DFT results

Calculations on the band of the C-H stretch of CH3 bonded to N (the lower in wavenumber of 2 such; 3 modes per cell) at the reacting site after the step N-H* + Hf(NMe2)4 → N-Hf(NMe2)3* + HNMe2 on β-Si3N4(10-10) with 4.5 NH2 and 4.5 NH per nm² (1.3 nm² cell) with r2SCAN+rVV10 (remark: not checked against measurements; the product may have lower forms) yield an IR intensity per cell from the dynamic dipole normal to the surface of 15 km/mol.
With B3LYP-D4/C-PCM, we obtain for the first intermediate along the pathway for aqueous Ti–O cleavage by HF in TiO2 modeled as the TiF3-OTi(OH)3 cluster (3 further explicit waters, etchant at 1 mol/L, a path on which the metal first binds the new group; at this point: with the bond whole and a new group other than water on the metal) a Ti–O distance to the leaving group of 1.799 Å.
With PBEsol ΔSCF on r2SCAN+rVV10 geometries, we obtain for a surface Zn atom (bonded to O and 2 F, and to N of the adsorbate; 0.2 Å below the adsorbate-free surface's top heavy atom) beside intact adsorbed SiMe2(NMe2)2 on fluorinated wurtzite ZnO(10-10), with 11.9 F per nm² (coverage 0.75 per nm²) (remark: its lab check passed, but had no case like this; the surface is metastable, as it has a lower form; a bond of the surface opens) a Zn 2p3/2 binding energy shift relative to the substrate peak of -0.08 eV.
Calculations on SiHCl3* → SiCl3* + H* on Rh(100) with RPBE//rev-vdW-DF2 (remark: it probably has a faster way to split; the saddle is mainly another motion than the bond's breaking; the top lies below the separated reactants or products) yield an apparent activation barrier, referenced to the gas-phase reactant of 0.39 eV.
Calculations on a single Zn adatom on clean α-Al2O3(0001) with transition-state theory on PBEsol with r2SCAN+rVV10's prefactor (remark: the same calculation in r2SCAN+rVV10 missed its lab check on barriers) yield a k_hop per path along the easiest direction (T = 25 °C) of 2.7e+09 s⁻¹, a k_hop per path along the easiest direction (T = 100 °C) of 1.1e+10 s⁻¹, a k_hop per path along the easiest direction (T = 250 °C) of 5.7e+10 s⁻¹ and a k_hop per path along the easiest direction (T = 400 °C) of 1.4e+11 s⁻¹.
Calculations on the aqueous cleavage of the Si-O bond of Si(CH3)2-O in the ring Si(CH3)2O(SiH2O) (a cluster model of a low-k organosilicate) by water (helped by H3PO4) (3 further explicit waters, etchant at 1 mol/L, associative path) with PBE0-D3(BJ)/SMD//B3LYP-D4 (remark: this method missed its lab check; the change with temperature is unreliable) yield a log₁₀(k_TST/s⁻¹) per bond (80 °C, [etchant] = 1 M) of 4.7 and a log₁₀(k_TST/s⁻¹) per bond (160 °C, [etchant] = 1 M) of 4.4.
Calculations on an O atom (neighbours Ga at 1.80 Å (which has 4 O), In at 2.07 Å (4 O), Ga at 2.21 Å (4 O); 2.54 Å from the defect) at an O vacancy holding two H (charge 0; as two H on metals; the missing O was bonded to 2 In and 1 Ga; nearest metals Ga at 1.9 Å, Ga at 2.7 Å, In at 2.9 Å, Ga at 3.2 Å and In at 3.3 Å) in a-InGaO (In:Ga = 1:2) with LAK on r2SCAN geometries (remark: such values missed their lab check; a learned potential made the glass) yield a ¹⁷O quadrupole coupling C_Q (eQV_zz/h) of -4.15 MHz and an EFG asymmetry parameter η of 0.79.
With r2SCAN+rVV10, we obtain for a C atom (in C5H7O2; bonded to H and 2 C) of reacted acetylacetone (enol) (split into C5H7O2 (on Y) and H (on O)) on hydroxylated bixbyite Y2O3(111), with 3.1 bridging OH per nm² (coverage 0.52 per nm²) (remark: other products may be lower) a d_C-H of 1.08 Å, a d_C-C of 1.40 Å and a height along the surface normal, measured from the adsorbate-free slab's topmost heavy atom of 2.3 Å.
Calculations on a Zn atom (bonded to 3 O; to 4 O without the defect; 1.63 Å from the defect) at an O vacancy (charge 0; the missing O was bonded to 4 Zn; nearest metals Zn at 1.4 Å, Zn at 1.6 Å, Zn at 1.7 Å, Zn at 2.3 Å and Zn at 3.1 Å) in amorphous In-Zn oxide (In:Zn = 1:2) with r²SCAN (remark: not checked against measurements; a learned potential made the glass; with the core hole its sign may differ) yield a Zn 1s XPS binding energy shift (initial-state approximation) referenced to the mean of all Zn sites in the defect-free film of 0.73 eV and an initial-state contribution to the Zn 1s binding energy shift, referenced to the same atom with no defect present of 0.81 eV.
With r2SCAN+rVV10, we obtain for the band of the bend of OH bonded to Ti (mixed with the Ti-O stretch of OH bonded to Ti; the 2nd highest in wavenumber of 4 such; 2 modes per cell) on anatase TiO2(001) with a terminal OH density of 4.7 nm⁻² (1.3 nm² cell) (remark: not checked against measurements; the real surface's full reconstruction is left out) an IR intensity per cell from the dynamic dipole normal to the surface of 21 km/mol.
With r²SCAN, we obtain for polar orthorhombic (Pca21) Hf0.5Zr0.5O2 with La on 12.5% of the cation sites and F on 6.25% of the anion sites (stress-free, one quasi-random Hf14Zr14La4O60F4 cell, single domain, axis 1 the long one and 3 along the polarization as counted from fluorite) (remark: not checked against measurements) an elastic constant C11 of 289 GPa, an elastic constant C22 of 349 GPa, an elastic constant C33 of 359 GPa, an elastic constant C23 of 132 GPa, an elastic constant C13 of 100 GPa and an elastic constant C12 of 118 GPa.
With r2SCAN+rVV10, we obtain for a free-standing ZrO2 slab (parent phase: polar orthorhombic Pca21, orientation: (001), cation layers: 6) (polar axis c, 1×2 cell, with 2 × (OH⁻ added on the positive face and H⁺ added on the negative face), doped with 2 Y for Zr and 1 O vacancy per 53 Å² cell, dopants in the middle layers) (remark: not checked against measurements; the doped film is only metastable; includes a rearrangement of a face; sensitive to the arrangement of H; its sign can depend on which middle layer the dopants took) a change in E_vac(positive polar face) − E_vac(negative polar face) due to doping of -1.39 eV.